Computed values

At the GGA-PBE level, LiGe (space group I4_1/a) shows a net magnetic moment μ of 0.00 μ_B/atom.